Formula  System  Functional  Remark  ΔE$_{seg}$ from a substitutional site in bulk Al$_{3}$Sc (negative = attractive) [eV]
Al substituting for Sc at the Σ3 (112)[1-10] symmetric tilt grain boundary in L12 Al3Sc  substituting for Sc 3.5 Å from the boundary plane, one antisite atom per 1.64 nm²  r²SCAN  not checked against measurements  -0.23